First-principles data

compound  symmetry  theory  net magnetic moment [μB/atom]
monoclinic gallium vanadate  P2/c, no. 13  r2SCAN+U  0.00